Computed values

We ran transition-state theory on RPBE//r2SCAN+rVV10 on the etch step (*Si)2SiCl2 → the surface without it + SiCl2(g) (SiCl2 leaving; once the site has reacted with 1 HCl) on Si(100)-(2×1) passivated with one H per dimer atom (two per dimer) (1.18 nm² surface cell) (remark: r2SCAN+rVV10 missed its lab check on barriers; a spin crossing wasn't calculated; its electronic state is in doubt; the products lie above the transition state; the saddle may be that of another motion) and found that its log10 of the rate constant of crossing the barrier in s⁻¹ (25 °C) is -22.0, its log10 of the rate constant of crossing the barrier in s⁻¹ (250 °C) is -6.2 and its log10 of the rate constant of crossing the barrier in s⁻¹ (600 °C) is 2.2.